First-principles data

Hg2Rh (P4/mmm), substitutional magnesium impurity at the mercury site (MgHg), 1 in every 16 substituted by r2SCAN+SOC → density of states within about 0.4 eV of the Fermi level 0.388 states/eV per atom
Al5CoCr (P4/mmm), neutral chromium antisite on the cobalt site (CrCo), supercell of 28 atoms by DFT-LDA → density of states within about 0.4 eV of the Fermi level 0.556 states/eV per atom, spin polarisation near the Fermi level 5.48 %, net spin moment of the cell 10.09 μB, largest spin moment on one atom 2.387 μB
strontium titanate (R-3), (11-20) facet, 10.7 Å slab by r2SCAN+D3(BJ)-ATM+SOC (remark: doubtful: it includes the strain energy of another functional's geometry) → surface energy 0.80 J/m2
CoRhMnTi (F-43m), (110) facet, 6.3 Å slab by DFT (PBEsol) → density of states within about 0.2 eV of the Fermi level 0.826 states/eV per atom, spin polarisation near the Fermi level 2.90 %, largest spin moment on one atom 3.546 μB
ordered Sn0.0625Ge0.0625Si0.875 (Cm), neutral silicon-site vacancy (VSi) (site 13 of 14), 48-atom simulation cell, with respect to the elemental phases by optB88-vdW (remark: doubtful: it includes the strain energy of another functional's geometry) → defect formation energy 3.12 eV
Sc2Fe3Si (P63/mmc), (10-10) surface, 8.5 Å film by HSE06 hybrid DFT (remark: doubtful: it includes the strain energy of another functional's geometry) → surface energy 1.70 J/m2
Ga2ZnMn5 (I4/mmm) by r2SCAN+SOC → net moment 1.87 μB/atom
Zn2MgSrF8 (Cmmm), (010) facet, 3.5 Å slab by HSE06 hybrid DFT → calculated band gap 5.64 eV
PdPt3Zr2Si4 (P-4m2), neutral palladium-site vacancy (VPd), supercell of 40 atoms by HSE06 hybrid DFT (remark: doubtful: the average over energy may be far from the value at the Fermi level itself, and can even change the other way) → density of states within about 0.4 eV of the Fermi level 0.280 states/eV per atom
SnFeNbLi (F-43m), (110) facet, 4.3 Å slab by r2SCAN meta-GGA → largest spin moment on one atom 2.846 μB
PdAu5In2 (Pbam), Zn substituting for In, 12.5% Zn by r2SCAN meta-GGA → density of states within about 0.4 eV of the Fermi level 0.331 states/eV per atom
Zn4PdPt (C2/m), (110) facet, 13.4 Å slab by N12 → work function 3.92 eV
AgPd4La2Sb3 (P-4m2), neutral antimony-site vacancy (VSb) (4-fold site), supercell of 30 atoms by r2SCAN+SOC → density of states within about 0.4 eV of the Fermi level 0.498 states/eV per atom
GaCoIrSc (F-43m) by PET-OMat-S (machine-learned potential) (remark: without LO-TO splitting) → top optical phonon 275 cm-1
lanthanum yttrium oxide (P-6m2), substitutional arsenic impurity at the oxygen site (AsO), 1 in every 18 substituted by r2SCAN meta-GGA → lattice constant a 6.367 Å, lattice constant c 3.187 Å, mean distance from the doped site to its 4 nearest neighbours 2.824 Å, change in volume per atom 6.561 %
GaPt2Fe (I4/mmm), (100) facet, 3.9 Å slab by SCAN+rVV10 → net moment 0.92 μB/atom